DFT results

formula & symmetry & theory & result & measured \\
\hline
β-Rb₂CO₃ & - & DFT-r2SCAN & energy of formation -1.88 eV per atom & Rb2CO3 (P21/c): formation enthalpy -269.6 kcal/mol (298 K) \\
MgScY₂O & P4/mmm, No. 123 & DFT-r2SCAN & plasma frequency 2.97 eV; rms Fermi velocity 3.11 ×10⁵ m/s; resistivity times mean free path 18.3 ×10⁻¹⁶ Ω m²; lowest plasma frequency 2.86 eV; highest plasma frequency 3.03 eV; resistivity times mean free path along best axis 17.6 ×10⁻¹⁶ Ω m² & - \\
Co2ZnAl & P4/mmm & DFT-r2SCAN & field gradient Vzz (Co) -0.61 ×10²¹ V/m²; field gradient's asymmetry (Co) 0.03; quadrupole coupling size (Co) 6.22 MHz; highest NQR line (Co) 1.33 MHz; field gradient Vzz (Zn) 0.69 ×10²¹ V/m²; field gradient's asymmetry (Zn) 0.79 & - \\
cubic Laves phase Au₂Na & - & DFT-r2SCAN & wavelength (dip in reflectance) 520 nm; reflectance (dip in reflectance) 44 % & - \\
SnCu₂SeS₂ & Cmc2₁, No. 36 & DFT-HSE06 & calculated band gap 0.60 eV & - \\
Y4Rh2Pd & R-3m & DFT-r2SCAN & energy of formation -0.78 eV per atom & - \\
ZrV2 & P63/mmc & DFT-r2SCAN & permittivity at 633 nm (ε1) -3.7; permittivity at 633 nm (ε2) 36 & - \\
PtSr₂Ba & Cmcm, No. 63 & r2SCAN+rVV10 & field gradient Vzz (Ba) 5.38 ×10²¹ V/m²; field gradient's asymmetry (Ba) 0.68; quadrupole coupling size (Ba) 30.7 MHz; highest NQR line (Ba) 16.5 MHz; field gradient Vzz (Sr) 2.40 ×10²¹ V/m²; field gradient's asymmetry (Sr) 0.31 & - \\